formula, symmetry, system, method, remark, result
orthorhombic Al2Co3Ti(010), No. 65, 12.2 Å thick film, BEEF-vdW, -, theoretical band gap 0.00 eV
monoclinic BiInLaSe4Tl, No. 10, -, PBEsol0, -, theoretical band gap 1.13 eV
trigonal Hf2Te6Ti, No. 162, -, HSE06+D3(BJ), -, theoretical band gap 0.00 eV
monoclinic Ni7Pd5(100), No. 12, 5.8 Å thick film, r2SCAN meta-GGA, -, γ_surf 1.74 J/m²
orthorhombic CuGaZr, No. 44, "neutral point defect Cu_Ga, periodic cell with 24 atoms", r2SCAN meta-GGA, -, N(E) within ~0.4 eV of EF 0.669 states/eV per atom
Ba2LaTaO6, C2/m, "Sc substituting for Ta, 1 in 4", r2SCAN meta-GGA, -, substitution energy E_sub 4.75 eV
YVN2, P63/mmc, "neutral Y vacancy, 32-atom cell", PBEsol+DMFT, -, largest screened d-shell local moment in the paramagnetic phase 0.254 Bohr magnetons; maximum instantaneous local moment of a d shell 1.729 Bohr magnetons
Li2BaSrSb2, P-3m1, "neutral Sr-on-Ba antisite, 24-atom cell, from the pure elements", r2SCAN meta-GGA, -, E_f 0.16 eV
SrCaNiZn, R3m, "neutral Zn vacancy, 28-atom cell, from the pure elements", SevenNet-l3i5 (machine-learned potential), -, E_f 0.99 eV
monoclinic CGe2La2Mn2(010), No. 12, 6.1 Å thick film, HSE06 hybrid DFT, doubtful: it includes the strain energy of another functional's geometry, γ_surf 0.43 J/m²
BaLa5Sb6, C2/m, "(010) surface, 13.9 Å film", DFT (PBEsol), doubtful: this method may have relaxed the cell to another structure than the given one, N(E) within ~0.2 eV of EF 0.448 states/eV per atom
hexagonal GeSi, No. 186, "neutral point defect v_Ge (site 1 of 3), periodic cell with 36 atoms", DFT (PBEsol), "doubtful: the moment doesn't fit the electron count, so bands are partly filled on this k-mesh", total spin magnetic moment of the cell 0.667 Bohr magnetons; largest single-site spin moment (m_max) 0.100 Bohr magnetons
Bi7SbP6Se2, Cm, -, DFT (PBEsol), -, theoretical band gap 0.00 eV
orthorhombic Mo3NbV(001), No. 63, 6.6 Å thick film, r2SCAN+D3(BJ)-ATM, -, theoretical band gap 0.00 eV
cubic GaPdY2, No. 225, "point defect La_Y, 1/16 substitution", SG4, -, N(E) within ~0.4 eV of EF 0.692 states/eV per atom
SrLaSi4, I-4m2, -, r2SCAN meta-GGA, -, N(E) within ~0.2 eV of EF 0.295 states/eV per atom
tetragonal AlCaSiZn2(100), No. 119, 8.0 Å thick film, DFT (PBEsol), -, E_vac − EF 4.03 eV
MgZr12Al3, P4/mmm, -, optB88-vdW, -, N(E) within ~0.4 eV of EF 0.912 states/eV per atom
orthorhombic Al2GaHf, No. 22, -, HSE06 hybrid DFT, -, theoretical band gap 0.00 eV
monoclinic Au5Ni(100), No. 12, 13.1 Å thick film, DFT (PBEsol), -, N(E) within ~0.2 eV of EF 0.557 states/eV per atom
monoclinic Cl4HNa5, No. 12, -, vdW-DF2, doubtful: it includes the strain energy of another functional's geometry, E_f -1.80 eV/atom
monoclinic Cu2FrRbTe2, No. 8, -, r2SCAN meta-GGA, -, theoretical band gap 0.71 eV
thortveitite-type Ge2O7Sc2, -, -, r2SCAN meta-GGA, -, E_f -2.77 eV/atom
monoclinic Ag2S4SiZn, No. 7, "point defect Sb_S (site 2 of 4), 1/16 substitution", SOGGA, -, theoretical HOMO-LUMO gap 0.215 eV
MgO2, Pa-3, "In substituting for Mg, 25% In", MS1, -, total spin magnetic moment of the cell 1 Bohr magnetons; largest single-site spin moment (m_max) 0.430 Bohr magnetons
monoclinic HfN6Ti4Zr, No. 8, -, AM05, doubtful: it includes the strain energy of another functional's geometry, formation energy referenced to the C2/m phases of HfTi2N3 and ZrTi2N3 0.500 meV atom⁻¹
tetragonal BaLu2O4, No. 141, "point defect P_O, 1/16 substitution", r2SCAN meta-GGA, -, theoretical max. energy gap near EF 1.717 eV; theoretical HOMO-LUMO gap 0.670 eV
rhombohedral Cd2Pb2S5Sn, No. 166, -, HSE06 hybrid DFT, -, theoretical HOMO-LUMO gap 0.893 eV
tetragonal Au4RhSc5(110), No. 123, 9.4 Å thick film, MS0, -, E_vac − EF 3.70 eV
orthorhombic CHf3Si, No. 63, "neutral point defect v_Si, supercell size: 30 atoms, reference: pure elements", SevenNet-0 (machine-learned potential), -, E_f 2.96 eV
trigonal FeIO6Sr, No. 149, "point defect Te_I, 1/6 substitution", HSE06 hybrid DFT, not the ground state, theoretical max. energy gap near EF 1.266 eV; theoretical HOMO-LUMO gap 0.000 eV; total spin magnetic moment of the cell 17 Bohr magnetons; largest single-site spin moment (m_max) 2.840 Bohr magnetons
tetragonal AuGaMg2Sr, No. 107, "neutral point defect Au_Ga, periodic cell with 25 atoms", HSE06 hybrid DFT, -, N(E) within ~0.4 eV of EF 0.454 states/eV per atom